Computed values

r2SCAN meta-GGA gives cubic LuGaF6 [Fm-3m] an avg. Bader vol. (Lu) of 11.9 Å³, an avg. Bader vol. (Ga) of 6.3 Å³ and an avg. Bader vol. (F) of 16.3 Å³.
r2SCAN+rVV10 predicts that BiScS2 [P2/c] has an avg. Bader vol. (Bi) of 33.0 Å³, an avg. Bader vol. (Sc) of 9.8 Å³ and an avg. Bader vol. (S) of 27.4 Å³.
r2SCAN meta-GGA predicts that hexagonal MgZnAl [P-62m] has an avg. Bader vol. (Mg) of 6.7 Å³, an avg. Bader vol. (Zn) of 29.5 Å³ and an avg. Bader vol. (Al) of 16.4 Å³.
r2SCAN meta-GGA gives tetragonal MgPtGa5 [P4/mmm] an avg. Bader vol. (Mg) of 5.9 Å³, an avg. Bader vol. (Pt) of 23.6 Å³ and an avg. Bader vol. (Ga) of 18.7 Å³.
r2SCAN meta-GGA gives hexagonal Ba3Sr2Al5Sn [P-6m2] an avg. Bader vol. (Ba) of 29.7 Å³, an avg. Bader vol. (Sr) of 24.9 Å³, an avg. Bader vol. (Al) of 28.7 Å³ and an avg. Bader vol. (Sn) of 62.8 Å³.
r2SCAN meta-GGA gives tetragonal SrLa2Cu2 [P4/mbm] an avg. Bader vol. (Sr) of 26.1 Å³, an avg. Bader vol. (La) of 29.5 Å³ and an avg. Bader vol. (Cu) of 29.0 Å³.
r2SCAN meta-GGA predicts that SrThV2O8 [I-4m2] has an avg. Bader vol. (Sr) of 15.5 Å³, an avg. Bader vol. (Th) of 17.4 Å³, an avg. Bader vol. (V) of 7.6 Å³ and an avg. Bader vol. (O) of 16.3 Å³.
r2SCAN meta-GGA gives tetragonal RbGdF4 [P4/mmm] an avg. Bader vol. (Rb) of 24.3 Å³, an avg. Bader vol. (Gd) of 14.3 Å³ and an avg. Bader vol. (F) of 14.8 Å³.
r2SCAN+rVV10 gives trigonal CsNaThI6 [P-31c] an avg. Bader vol. (Cs) of 41.5 Å³, an avg. Bader vol. (Na) of 10.2 Å³, an avg. Bader vol. (Th) of 23.2 Å³ and an avg. Bader vol. (I) of 58.1 Å³.
r2SCAN meta-GGA predicts that cubic LaRh3C [Pm-3m] has an avg. Bader vol. (La) of 17.9 Å³, an avg. Bader vol. (Rh) of 16.6 Å³ and an avg. Bader vol. (C) of 8.3 Å³.
r2SCAN meta-GGA gives orthorhombic Tm3Mg2Al2 [Cmmm] an avg. Bader vol. (Tm) of 22.8 Å³, an avg. Bader vol. (Mg) of 22.5 Å³ and an avg. Bader vol. (Al) of 26.7 Å³.
r2SCAN meta-GGA gives tetragonal GaSnGe2 [I-42d] an avg. Bader vol. (Ga) of 20.4 Å³, an avg. Bader vol. (Sn) of 28.9 Å³ and an avg. Bader vol. (Ge) of 27.0 Å³.
r2SCAN meta-GGA gives β1-K2ThF6 an avg. Bader vol. (K) of 18.5 Å³, an avg. Bader vol. (Th) of 16.6 Å³ and an avg. Bader vol. (F) of 14.8 Å³.
r2SCAN meta-GGA gives Mg3ZnGa [P1] an avg. Bader vol. (Mg) of 8.2 Å³, an avg. Bader vol. (Zn) of 34.4 Å³ and an avg. Bader vol. (Ga) of 37.8 Å³.
r2SCAN+rVV10 gives orthorhombic AgGe2SbTe4 [Fmm2] an avg. Bader vol. (Ag) of 21.3 Å³, an avg. Bader vol. (Ge) of 21.2 Å³, an avg. Bader vol. (Sb) of 25.5 Å³ and an avg. Bader vol. (Te) of 33.1 Å³.
r2SCAN meta-GGA gives monoclinic TiMn2P12 [C2/c] an avg. Bader vol. (Ti) of 10.0 Å³, an avg. Bader vol. (Mn) of 9.7 Å³ and an avg. Bader vol. (P) of 16.2 Å³.